First-principles data

Crystal  System  Theory  Result
gaseous MoCpMe(CO)⁺  doublet, cation of: carbonyl(cyclopentadienyl)(methyl)molybdenum  ωB97X-D3(BJ)  zero-point energy 3.508 eV
gaseous RuH4⁺  doublet, rearranged, cation of: ruthenium tetrahydride  ωB97X-D3(BJ)  zero-point energy 0.822 eV; lowest normal-mode frequency (harmonic) 385 cm⁻¹; highest ν$_{harm}$ 2657 cm⁻¹
gaseous CoCl2(NH2)⁺  sextet, cation of: amidodichlorocobalt  ωB97X-D3(BJ)  zero-point energy 0.731 eV; lowest normal-mode frequency (harmonic) 51 cm⁻¹; highest ν$_{harm}$ 3549 cm⁻¹
gaseous Ti(OMe)2  name: dimethoxotitanium  ωB97X-D3(BJ)  zero-point energy 2.263 eV
gaseous MoCl4(OtBu)⁺  singlet, rearranged, cation of: (tert-butoxo)tetrachloromolybdenum  ωB97X-D3(BJ)  zero-point energy 3.610 eV
gaseous SbH2(SH)⁻  doublet, anion of: dihydrido(sulfanyl)antimony  ωB97X-D3(BJ)  zero-point energy 0.551 eV; lowest normal-mode frequency (harmonic) 71 cm⁻¹; highest ν$_{harm}$ 2741 cm⁻¹
gaseous SiF2Cl⁻  singlet, anion of: chlorodifluorosilyl radical  ωB97X-D3(BJ)  zero-point energy 0.162 eV
gaseous SiMe3(StBu)  name: (tert-butanethiolato)trimethylsilane  ωB97X-D3(BJ)  zero-point energy 6.453 eV
gaseous ZrCl3(NCO)⁻  doublet, anion of: trichloro(isocyanato)zirconium  ωB97X-D3(BJ)  zero-point energy 0.436 eV; lowest normal-mode frequency (harmonic) 36 cm⁻¹; highest ν$_{harm}$ 2315 cm⁻¹
gaseous MnO2Cl⁺  doublet, cation of: chlorodioxomanganese  ωB97X-D3(BJ)  zero-point energy 0.147 eV
gaseous BBr3(thf)⁺  doublet, cation of: tribromo(tetrahydrofuran)boron  ωB97X-D3(BJ)  zero-point energy 3.458 eV
gaseous InMe3(PH3)⁻  doublet, in loosely held pieces, anion of: trimethyl(phosphine)indium  ωB97X-D3(BJ)  zero-point energy 3.524 eV
gaseous Ta(tBu)Cl4⁻  doublet, anion of: (tert-butyl)tetrachlorotantalum  ωB97X-D3(BJ)  zero-point energy 3.418 eV
gaseous Ru(PH3)⁺  quartet, cation of: (phosphine)ruthenium  ωB97X-D3(BJ)  zero-point energy 0.752 eV; lowest normal-mode frequency (harmonic) 312 cm⁻¹; highest ν$_{harm}$ 2538 cm⁻¹
gaseous ScOF⁻  doublet, anion of: fluorooxoscandium  ωB97X-D3(BJ)  zero-point energy 0.103 eV
gaseous MoCpBr⁻  doublet, anion of: bromo(cyclopentadienyl)molybdenum  ωB97X-D3(BJ)  zero-point energy 2.262 eV
gaseous TiCl2I  name: dichloroiodotitanium  ωB97X-D3(BJ)  zero-point energy 0.092 eV
gaseous VO(OMe)⁻  quartet, anion of: methoxooxovanadium  ωB97X-D3(BJ)  zero-point energy 1.165 eV; lowest normal-mode frequency (harmonic) 47 cm⁻¹; highest ν$_{harm}$ 2969 cm⁻¹
gaseous PHMe2⁺  doublet, cation of: dimethylphosphine  ωB97X-D3(BJ)  zero-point energy 2.282 eV
gaseous RuOCl4⁺  doublet, rearranged, cation of: tetrachlorooxoruthenium  ωB97X-D3(BJ)  zero-point energy 0.233 eV; lowest normal-mode frequency (harmonic) 48 cm⁻¹; highest ν$_{harm}$ 1090 cm⁻¹
gaseous Ta(O)Me  name: methyloxotantalum  ωB97X-D3(BJ)  zero-point energy 1.004 eV; lowest normal-mode frequency (harmonic) 110 cm⁻¹; highest ν$_{harm}$ 3173 cm⁻¹
gaseous WCl5  name: tungsten pentachloride  ωB97X-D3(BJ)  zero-point energy 0.182 eV; lowest normal-mode frequency (harmonic) 49 cm⁻¹; highest ν$_{harm}$ 441 cm⁻¹
gaseous TiCl3(NEtMe)⁻  doublet, anion of: trichloro(ethylmethylamido)titanium  ωB97X-D3(BJ)  zero-point energy 3.093 eV
gaseous TaCl(OH)⁺  triplet, cation of: chloro(hydroxo)tantalum  ωB97X-D3(BJ)  zero-point energy 0.387 eV
gaseous AlMe(OH)2⁺  doublet, cation of: dihydroxo(methyl)aluminium  ωB97X-D3(BJ)  zero-point energy 1.600 eV
gaseous tBuCl⁻  doublet, in loosely held pieces, anion of: tert-butyl chloride  ωB97X-D3(BJ)  zero-point energy 3.212 eV
gaseous WHCl⁻  sextet, anion of: chlorohydridotungsten  ωB97X-D3(BJ)  zero-point energy 0.141 eV
gaseous WOCl⁺  triplet, cation of: chlorooxotungsten  ωB97X-D3(BJ)  zero-point energy 0.114 eV
gaseous Si(SiH3)Cl  name: chloro(silyl)silicon  ωB97X-D3(BJ)  zero-point energy 0.715 eV; lowest normal-mode frequency (harmonic) 88 cm⁻¹; highest ν$_{harm}$ 2237 cm⁻¹
gaseous Te(iPr)⁺  triplet, cation of: isopropyltellurium  ωB97X-D3(BJ)  zero-point energy 2.546 eV
gaseous VOBr3  name: tribromooxovanadium  ωB97X-D3(BJ)  zero-point energy 0.191 eV; lowest normal-mode frequency (harmonic) 82 cm⁻¹; highest ν$_{harm}$ 1187 cm⁻¹
gaseous AlH3(CO)⁻  doublet, anion of: carbonyltrihydridoaluminium  ωB97X-D3(BJ)  zero-point energy 0.691 eV; lowest normal-mode frequency (harmonic) 119 cm⁻¹; highest ν$_{harm}$ 1866 cm⁻¹